Simulation summary

We ran PBEsol on r²SCAN geometries on Co replacing Si (Co_Si) in TiSi2 (Fddd, #70) and found that its local magnetic moment on Co is 0.68 μ_B.
When a Pt atom (in C9H15Pt; bonded to 8 C) of the adsorbed product of the step Pt(MeCp)Me3 → C9H15Pt* + H* (Pt(MeCp)Me3 dissociates at a C-H bond of the ring's methyl) on O-precovered Ru(0001) (0.25 ML, hcp sites, 2×2) (adsorbate coverage of 0.99 per nm²) is calculated with PBEsol ΔSCF on r²SCAN+rVV10 geometries (remark: its lab check passed, but had no case like this; its calibration, in a metal, may not carry over; the product may have lower forms; less sure for a transition metal in a compound), the BE(Pt 4f7/2) relative to the Fermi edge with single-line experimental calibration is 73.06 eV.
When the reaction OH* + FC6H4NH2 → C6H5FN* + H2O on amorphous SiO2 with a methylated surface, used as a model of SiOCH, having 2.8 Si-CH3 and 1.4 OH per square nanometer (supercell area 1.45 nm², p_gas = 10 Pa) is calculated with transition-state theory on HSE06-D3(BJ)//r²SCAN+rVV10 (remark: not checked against measurements; one patch of a glass that a learned potential made; the slab may have a lower form; with estimated vibrations), the Arrhenius-form activation energy for release of the gaseous product from the surface at 250 °C is 0.36 eV and the log10[k_des(product) (s⁻¹)] at 250 °C is 13.0.
We ran r²SCAN+rVV10 on single Na atom on freestanding 1T-TiS2 monolayer with one S vacancy in the top S layer (remark: not checked against measurements) and found that its penetration barrier from above, relative to the landing site is 3.99 eV and its out-of-plane diffusion barrier across the sheet from the bottom side, from the landing site is 3.96 eV.